Calculated properties

| Crystal | Case | Functional | Remark | out-of-plane dielectric constant between fields of ±1 MV/cm | out-of-plane ΔP at E = 1 MV/cm [μC/cm2] | Capacitive energy density with an electric field of 1 MV/cm across the layers [J/cm³] |
|---|---|---|---|---|---|---|
| (110) SrTiO₃/SrZrO₃ perovskite SL | 3:1 cation-plane layering, stress-free cell, P21 symmetry, pc axes with a ≤ b, single domain at 0 K under fixed strain | LDA | the same calculation in r2SCAN+rVV10 missed its lab check; the cell is polar, so this may be a frozen ferroelectric's response; omits the quantum motion that keeps real SrTiO3 non-polar | 81.0 | 7.08 | 3.51 |